interstitial fluorine in low-density amorphous InGaZnO4 (5.24 g/cm³), E_F = E_CBM, μ = ½E(F2) by HSE06 (remark: a learned potential made the glass; not checked against measurements) -> standard deviation of the formation energy over sites, charge state -1 0.26 eV